DFT results

* Ge(100)-(2×1):H with one H on each dimer atom, etch step (*Ge)2(*GeH)GeCl + Cl(g) → (*Ge)2GeCl2 + *GeH• (Cl• breaking the Ge-Ge dimer bond), surface unit cell of 1.28 nm²: r²SCAN+rVV10 (remark: its electronic state is in doubt; the etchant has already bound at the start; the saddle may be that of another motion) zero-point energy (ZPE) contribution to the barrier height, relative to the path's starting point -0.01 eV
* alpha-cristobalite SiO2 (101) surface, single silanol coverage 4.9 /nm², reaction O-Ni(C5H5)* + H2O → O-Ni(OH)* + CpH (co-reactant's ligand exchange; following O-H* + NiCp2 → O-Ni(C5H5)* + CpH; the grafted Ni is bonded to one O of the surface), surface cell area 1.63 nm²: r²SCAN+rVV10 zero-point energy correction to the activation energy from the adsorbed state -0.16 eV, ΔE_ZPE of the TS with respect to the separated reactants -0.04 eV, zero-point vibrational energy (ZPVE) correction to the adsorption energy of the reactant before it reacts 0.12 eV, zero-point vibrational contribution to the energy of reaction, from isolated reactants to isolated products 0.04 eV